Hydrogen diffusing interstitially in niobium diboride (P6/mmm) (H in 2-fold B coordination at the rate-determining saddle point for three-dimensional diffusion) was studied in r²SCAN (remark: the real crystal is probably full of vacancies, unlike this ideal one), where its minimum H-B distance equals 1.29 Å, its distance from H to the nearest ideal B lattice site equals 1.17 Å and its hydrogen hopping distance equals 1.32 Å.